Calculated properties

CuTlSe2 (No. 115)
functional: LDA
lowest optical phonon at the zone centre (negative if imaginary): 44.57 cm⁻¹

YAlO2S (No. 99), using the BiAlO2S cell parameters
functional: HISS
lowest optical phonon at the zone centre (negative if imaginary): 192.6 cm⁻¹

high-pressure clinoenstatite (MgSiO3) (C2/c), -1.5% biaxial strain in the (001) plane
functional: HSE06
lowest optical phonon at the zone centre (negative if imaginary): 168.8 cm⁻¹

Mg2Si (No. 225), uniaxial [001] strain of +2.4%, laterally clamped
functional: LDA
lowest optical phonon at the zone centre (negative if imaginary): 253.1 cm⁻¹

ordered Ba0.5Ca0.5F (No. 166), uniaxial strain ∥ [11-20]: +1.6%
functional: r2SCAN
lowest optical phonon at the zone centre (negative if imaginary): 108.1 cm⁻¹

K2Ag2TiSe4 (C222)
functional: PBEsol
lowest optical phonon at the zone centre (negative if imaginary): 34.92 cm⁻¹
mean electronic relative permittivity: 5.909
long-wavelength refractive index (mean over directions): 2.431

In3Al2AsSb4 (R3m), at 4.5 GPa
functional: PBEsol
lowest optical phonon at the zone centre (negative if imaginary): 19.55 cm⁻¹

MgNb2Ni3 (No. 123)
functional: HISS
lowest optical phonon at the zone centre (negative if imaginary): 97.09 cm⁻¹